{"formula": "KAc2O2N", "sg": "P-3m1", "xc": "PBE0", "formation energy [eV per atom]": -2.14}
{"formula": "KPd5Ge3", "sg": "Cmcm, orthorhombic", "xc": "r2SCAN", "mean surface energy of the equilibrium shape [J/m²]": 0.98, "share of the equilibrium shape on its main form of face [%]": 18, "flatness of the equilibrium shape": 1.05, "elongation of the equilibrium shape": 1.03, "sphericity of the equilibrium shape": 0.97, "formation energy of a 5 nm particle [eV per atom]": -0.310}
{"formula": "SrPdO3", "sg": "Pbca, orthorhombic", "xc": "r2SCAN+rVV10", "formation energy [eV per atom]": -1.69}
{"formula": "YBiAl2O6", "sg": "P21/m, monoclinic", "xc": "r2SCAN", "formation energy [eV per atom]": -2.93}
{"formula": "BaPd4AlSi2(001) surface", "sg": "P4/mmm, tetragonal", "case": "terminated at a different atomic plane", "xc": "r2SCAN", "surface energy [J/m²]": 0.90}
{"formula": "Co5Si3", "sg": "Pbam, orthorhombic", "xc": "r2SCAN", "volume [Å³ per atom]": 10.4}
{"formula": "BaSn2Bi", "sg": "R-3m, rhombohedral", "xc": "r2SCAN+rVV10", "density [g/cm³]": 7.45, "energy above competing phases [meV/atom]": 16, "cohesive energy [eV/atom]": 3.46, "states at Fermi level [per eV per atom]": 0.41}
{"formula": "Ba2Ac2GeS3", "sg": "Pmma, orthorhombic", "xc": "r2SCAN+rVV10", "bulk modulus [GPa]": 54}